Computed values

Formula & Space group & Functional & Minimum distance from Cd to its nearest neighbors [Å] & Longest center-to-vertex distance in the Cd coordination polyhedron [Å] \\
\hline
CdO$_6$Sn$_2$Zn & Cm & DFT (PBE) & 2.123 & 2.328 \\